Simulation summary

Within DFT (LDA), Mg2CdZnO4 (P4mm, tetragonal) is found to have a hole effective mass m_h* harmonically averaged over directions of 0.645 m_e.
GaB2N3 (Fmm2, orthorhombic) was studied in rVV10, where its hole effective mass m_h* harmonically averaged over directions equals 1.135 m_e.